formula, symmetry, system, theory, result
trigonal Bi2In2Te5, P-3m1, -, r2SCAN+rVV10, theoretical band gap with spin-orbit coupling 0.00 eV
hexagonal SrPd5, P6/mmm, -, r2SCAN meta-GGA, plasma energy 4.7 eV; root mean square Fermi speed 0.42 ×10⁶ m/s; states of both spins at Fermi level 0.87 per eV per atom; electron phonon coupling lambda 0.37; transport electron phonon coupling 0.40; phonon energy below which half of the transport coupling lies 10 meV
monoclinic Li2ZnGeO4, Pc, temp. 600 K, r2SCAN meta-GGA, lattice thermal conductivity 5.9 W/(m K); isotopically pure lattice thermal conductivity 6.0 W/(m K); lattice thermal conductivity in 100 nm grains 4.1 W/(m K); lattice thermal diffusivity 1.7 mm²/s; isochoric heat capacity 3.51 MJ/(m³ K); heat capacity weighted anharmonic linewidth percent of frequency 3.0
orthorhombic CaGaB3O7, Cmme, holes, HSE06 + spin-orbit coupling, Seebeck coefficient at 600 K (doping 1e+18 per cm³) 781 μV/K; Seebeck coefficient at 600 K (doping 1e+19 per cm³) 583 μV/K; Seebeck coefficient at 600 K (doping 1e+20 per cm³) 386 μV/K; Seebeck coefficient at 600 K (doping 1e+21 per cm³) 198 μV/K